DFT results

Crystal  Space group  System  Functional  Remark  Result
bulk SiGe (F-43m) in which 1.56% of the germanium sites are occupied by bismuth (impurity density 3.7×10²⁰ cm⁻³)  -  ordered alloy, periodic array of neutral dopants, at the undoped r2SCAN lattice, no spin-orbit coupling  HSE06 on r2SCAN geometries  not checked against measurements  band velocity relative to the undoped band's (corrected for the array's band folding, at the Fermi surface) 1.03; spectral weight kept by the unfolded band (at the Fermi surface) 79 %; share of the band on Bi (at the Fermi surface) 6.5 %; share of the band on the replaced atom before doping (at the Fermi surface) 0.8 %
alpha-aluminium oxide  #167  Ge substituting for Al (Ge(Al)), charge -1, atom: Ge with 6 O at 2.07 to 2.30 Å, part of the defect  PBEsol ΔSCF on r2SCAN geometries  such values missed their lab check  core-level Ge 2p binding-energy shift (relative to Ge on Al's site at charge +1) -2.89 eV
CH3C(CH3)NCHCH(ads) → CH3CCH3(ads) + CHCHN(ads) on NiSi2(111) with Si termination  -  -  optB88-vdW//rev-vdW-DF2  the same calculation in rev-vdW-DF2 missed its lab check  activation barrier from the adsorbed reactant 0.61 eV
t-HfO2:Mg (P42/nmc) with 3.12% Mg on the cation sublattice and 1.56% charge-compensating V_O on the O sublattice  -  clamped to the polar phase's (001) plane at -2% biaxial strain, in its own lowest orientation, one quasi-random Hf31MgO63 cell  r2SCAN+rVV10  -  density 10.440 g/cm³
β-Si3N4(0001) with Cl and NH coverages of 6.0 and 6.0 nm⁻²  -  reaction Cl* + BuSH → SBu* + HCl (BuSH = butanethiol), 1.50 nm² cell  r2SCAN+rVV10  not checked against measurements  reaction energy (from the separated reactants to the adsorbed products) 0.03 eV; reaction energy (from the separated reactants to the separated products) 0.26 eV; desorption energy of the gaseous product 0.23 eV
vacancy-compensated La-doped Pca2₁ Hf0.5Zr0.5O2, La on 6.25% of cation sites and vacancies on 1.56% of O sites  -  clamped to the polar phase's (111) plane at 0% biaxial strain, in its own lowest orientation, one quasi-random Hf15Zr15La2O63 cell  DFT-LDA  not checked against measurements  shortest edge of the pseudocubic cell 5.024 Å; middle edge of the pseudocubic cell 5.065 Å; longest edge of the pseudocubic cell 5.220 Å
F interstitial in amorphous In-Zn-O (In:Zn = 1:1)  -  at a site where it rests at charge -1 as a fluoride ion, with F bonded to Zn at 2.18 Å, In at 2.22 Å, In at 2.36 Å, In at 2.46 Å, Fermi level at the conduction band minimum, against ½F2  HSE06 (relaxed in HSE06)  a learned potential made the glass; not checked against measurements; one site in one model  formation energy (charge -1) -3.19 eV
gas-phase reaction IrHBr2 → IrBr + HBr  -  -  PBE0-D3(BJ)  not checked against measurements; spin-orbit coupling is treated only roughly  reaction enthalpy at 298 K 261.8 kJ/mol; reaction entropy at 298 K and 1 bar 126 J/(mol K)
amorphous WO3 surface bearing 4.1 OH groups per square nanometer, a model of the native oxide on W metal  -  reaction OH* + Hacac → acac* + H2O (Hacac = acetylacetone (enol)), 1.46 nm² cell  r2SCAN+rVV10  one patch of a glass that a learned potential made; other bonds change too  length of the new W-O bond in the product 2.01 Å
InGaZnO4 in the amorphous state  -  O atom (neighbours Ga at 1.81 Å (which has 4 O), In at 2.07 Å (5 O), In at 2.11 Å (5 O); 3.23 Å from the defect) at an O vacancy (charge +1; the missing O was bonded to 2 In and 1 Ga; nearest metals In at 1.9 Å, In at 2.0 Å, Ga at 2.6 Å, Ga at 2.7 Å and In at 3.5 Å)  LAK on r2SCAN geometries  not checked against measurements; a learned potential made the glass  isotropic ¹⁷O hyperfine coupling -35.7 MHz; principal ¹⁷O hyperfine value (smallest in size) -25.2 MHz; principal ¹⁷O hyperfine value (middle in size) -25.3 MHz; principal ¹⁷O hyperfine value (largest in size) -56.7 MHz
electron-induced loss of a singly charged bromine cation from gas-phase SF4Br leaving neutral SF4 and 2 free electrons  -  -  r2SCAN-D4//ωB97X-D3(BJ)  not checked against measurements; a species has a lower, rearranged form; the neutral has a lower form  thermochemical threshold energy at 0 K 11.50 eV
LuAgPb intermetallic  #189  r2SCAN structure  hybrid DFT (HSE06)  -  mean Fermi velocity 5.24 ×10⁵ m/s
a single Pt adatom on monolayer MoS2  -  -  r2SCAN+rVV10  -  distance to the nearest S atom (at the easiest hop's saddle) 2.26 Å; height above the clean surface's outermost atom (at the easiest hop's saddle) 1.47 Å; Bader charge (at the easiest hop's saddle) 0.11 e; magnitude of its Hirshfeld spin moment (at the easiest hop's saddle) 0.00 μB
Si at the Mo/TiN coincidence phase boundary, (110) plane of Mo against the Ti-terminated (111) plane of TiN  -  one solute atom per 0.98 nm², matched at 14:13 surface cells, rotated by 0.8°, TiN strained by 0.2% and -2.7%  DFT (r2SCAN)  not checked against measurements; an idealized interface, with no sites tried inside the TiN  free-surface segregation energy from a substitutional site in bulk Mo (negative if bound) (solute on the TiN fracture surface) 0.10 eV
elementary step H2O* → OH* + H* on the Si-terminated (011) surface of PtSi (axes b < a < c)  -  -  r2SCAN+rVV10//rev-vdW-DF2  the same calculation in rev-vdW-DF2 missed its lab check  activation barrier from the adsorbed reactant 0.31 eV; energy of the transition state relative to the gas-phase reactant -0.40 eV
monoclinic hafnium dioxide  #14  S substituting for O (S(O)), on the O site with 3 Hf neighbours at a mean 2.08 Å, net spin 1 μB at charge +1 and 0 μB at charge 0  HISS  it has rearranged away from the named sites; one charge is never the lowest (negative U); the host also self-traps holes; such values missed their lab check  emission width at 0 K (hole capture at charge 0) 0.46 eV
gaseous TaMe  -  -  ωB97M-V//PBE0-D3(BJ)  -  ground-state spin multiplicity 3
vacancy-compensated Sr-doped Pca2₁ ZrO2, Sr on 9.38% of cation sites and vacancies on 4.69% of O sites  -  stress-free, one quasi-random Zr29Sr3O61 cell, single domain, axis 1 the long one and 3 along the polarization as counted from fluorite  hybrid DFT (HSE06)  not checked against measurements; the polar phase is strongly distorted  elastic constant C44 68 GPa; elastic constant C55 51 GPa; elastic constant C66 76 GPa
gaseous AlH2(NEtMe)  -  name: (ethylmethylamido)dihydridoaluminium  r2SCAN-D4//ωB97X-D3(BJ)  not checked against measurements  adiabatic ionization energy 7.77 eV
gas-phase dissociation TaMeCl3⁻ → TaCl3 + CH3⁻  -  -  ωB97M-V//ωB97X-D3(BJ)  not checked against measurements; a ground state's spin is unsure; spin-contaminated  dissociation energy at 0 K 4.21 eV
reaction Ru(acac)3* + H* → Ru(acac)2* + Hacac* on Al-terminated RuAl(100)  -  Hacac: acetylacetone (enol), acac: acetylacetonate  RPBE//rev-vdW-DF2  the path may rise further; only an estimate, as no saddle converged  activation barrier from the separately adsorbed reactants 0.23 eV
copper (Cu)  #225  under a constant hydrostatic tension of 2 GPa, in tension along [100], other stresses relaxed, stress and strain counted from the hydrostatic state  DFT (r2SCAN)  past the first instability in r2SCAN  shortest Cu-Cu distance (among the unstrained crystal's neighbours, at the highest stress) 2.38 Å; longest Cu-Cu distance (among the unstrained crystal's neighbours, at the highest stress) 2.99 Å
MoOCl4* + H* -> MoOCl3* + HCl* step on the Si-terminated Mo3Si(110) slab  -  -  r2SCAN+rVV10//rev-vdW-DF2  the same calculation in rev-vdW-DF2 missed its lab check; the saddle is only one stage's, and another may be higher; DFT didn't follow the whole path  activation barrier from the separately adsorbed reactants 1.12 eV
vanadium mononitride (VN)  #187  vacancy-mediated Cu diffusion, on V's site, paired with a vacancy of V, rich limits set by the pure elements or spontaneous vacancies, ignoring other compounds  DFT (r2SCAN)  this method missed its lab check; a structure wasn't relaxed in its final electronic state; diffusion in real samples may be far faster  activation energy of diffusion with equilibrium vacancies (V-rich) 6.58 eV; activation energy of diffusion with equilibrium vacancies (N-rich) 3.87 eV
an O vacancy near the interface of amorphous HfO2 on amorphous In2O3  -  0.5 Å into the amorphous In2O3 from interface 2, total charge +1, reaction: H in the O vacancy → the vacancy + H on a nearby anion  DFT (r2SCAN)  one path at one site in one model; the products have a lower arrangement; not checked against measurements  reverse barrier 0.63 eV; reaction energy (final less initial state) 0.37 eV
a-SiO2 (4.1 OH/nm²)  -  reaction [C5H13O2Si]* + Ru(chd)(CO)3 → [C5H13O2Si]Ru(chd)(CO)2* + CO (Ru(chd)(CO)3 = tricarbonyl(1,3-cyclohexadiene)ruthenium) at a full inhibitor layer of trimethoxy(propyl)silane (bound by Si(nPr)(OMe)3 + H* → SiC5H13O2* + CH4O; 2.8 per nm²), 1.45 nm² cell, gas at 10 Pa  transition-state theory on HSE06-D3(BJ)//r2SCAN+rVV10  not checked against measurements; one patch of a glass that a learned potential made; the slab has a lower form; with estimated vibrations  Arrhenius activation energy of desorption of the gaseous product (250 °C) 0.09 eV; log10 of the rate constant of desorption of the gaseous product in s⁻¹ (250 °C) 11.2
gas-phase reaction Al(CH3CH(CH3)O)(CH3)2 + SiH3NHSiH3 → Al(N(SiH3)2)(CH3)2 + CH3CH(CH3)OH  -  second reactant: a molecular model of an imide bridge; surface modeled: silicon nitride  ωB97X-D3(BJ)  -  activation entropy at 298 K and 1 bar (from separated reactants, singlet path) -215.0 J/(mol K); zero-point contribution to the activation enthalpy (from separated reactants, singlet path) -2.0 kJ/mol
gas-phase dissociative ionization e⁻ + Ir(OMe)3 → Ir(OMe)2⁺ + OCH3 + 2 e⁻  -  -  CCSD(T)//ωB97X-D3(BJ)  not checked against measurements  thermochemical threshold energy at 0 K 10.08 eV
(110) surface of germanium with every outermost atom terminated by a single hydrogen atom  -  etch step (*Ge)(*GeH)2GeH + H2O(g) + H2O(g) → (*GeH)2GeH(OH) + *GeH + H2O(g) (H2O breaking the Ge-Ge back bond, with a second H2O as the proton's relay), 1.36 nm² cell  rev-vdW-DF2//r2SCAN+rVV10  r2SCAN+rVV10 missed its lab check on barriers  activation barrier (from the adsorbed state) 1.58 eV; transition-state energy (relative to the separated reactants) 1.09 eV; reverse barrier (from the adsorbed products) 0.62 eV
Al8Mo3 intermetallic  #12  missing Al atom (V(Al)), the 4i Al site whose nearest neighbor is Al at 2.68 Å, cell with β = 101°  RPBE + dilute-defect thermodynamics  not checked against measurements  effective formation energy at low temperature (stoichiometric crystal) 2.10 eV
bare Mo(110) slab  -  H2 adsorbed on a full inhibitor layer of acetylacetone (enol) (bound by Hacac → C5H7O2* + ½ H2; 3.3 per nm²), 1.54 nm² cell  r2SCAN+rVV10  this method missed its lab check on layers' densities and losses  molecular adsorption energy (negative if bound) -0.05 eV
gaseous Co(OAc)⁺  -  quartet, cation of: (acetato)cobalt  ωB97X-D3(BJ)  -  Co-O distance (center to ligand) 1.921 Å; O-Co-O angle 68 degrees